DFT results

| compound | case | functional | remark | energy of the initial state relative to the neutral passivated site alone and a free H atom [eV] | energy of the transition state relative to the neutral passivated site alone and a free H atom [eV] |
|---|---|---|---|---|---|
| an As dangling bond (backed by two Ga and one Al) near the interface of Al2O3 on As-terminated GaAs(001) | 1.0 Å into the GaAs from interface 2, the lower As-terminated (001) face of GaAs against Al2O3, total charge 0, reaction: As• + H2 → As-H + H | RPBE | one path at one site in one model; the released atom ends up bonded, not free; not checked against measurements | -1.34 | -0.96 |